1. Ag2GeSSe2 [#36], (010) surface plane, 7.1 Å film: DFT-HSE06 IP 6.2 eV
2. Ga2Al2AsSb3 [Cm], (010) surface, 8.5 Å film: rMS-RPBEl IP 4.8 eV
3. ScSe2, thin (001)-oriented layer, about 10 Å thick, with S for the outermost Se: HSEsol IP 6.1 eV
4. Sr2ZnSb2 [Cmc21], (100) surface, 9.2 Å film: TASK IP 3.5 eV
5. ZrS2Br2, Cl replacing Br in a sheet, 3.57% Cl: HISS (remark: doubtful: the result may have an error that comes from the set-up or the analysis) IP 7.2 eV
6. Bi3GaO6 [#14], (001) surface plane, 12.2 Å film: DFT-PBEsol (remark: doubtful: the cells may differ in a second way, such as a distortion that only some of them made, so their differences needn't come from the stated change) IP 4.7 eV
7. Cs2NaTiCl6 [#225], (110) surface plane, 10.9 Å film: DFT-HSE06 IP 5.9 eV
8. RbNbS3 [#36], (110) surface plane, 12.2 Å film: DFT (LDA) IP 4.7 eV
9. RbCrVCl6 [#149], (11-20) surface plane, 9.3 Å film: DFT-r2SCAN IP 5.4 eV
10. MnPdO4 [#12], 2D sheet, 1 layer: r²SCAN+rVV10 (remark: not the ground state) IP 8.2 eV
11. In3GaSe3S, neutral S antisite on the In site (next to 1 Ga and 3 Se) in a sheet, 32-atom cell: DFT-r2SCAN (remark: doubtful) IP 6.0 eV
12. MgCdSTe [R3m], (11-20) surface, 8.6 Å film: DFT-PBEsol IP 5.6 eV
13. Cd2Hg2SSe3 [#156], (11-20) surface plane, 8.6 Å film: DFT-r2SCAN IP 6.0 eV
14. Sr2AsCl [#166], (11-20) surface plane, 4.5 Å film: DFT (LDA) IP 3.4 eV
15. Sc2CF2 [#166], 2D sheet, 3 layers: vdW-DF2 IP 5.3 eV
16. Ga2Al3P5 [#5], (100) surface plane, 4.3 Å film: DFT-PBEsol IP 5.6 eV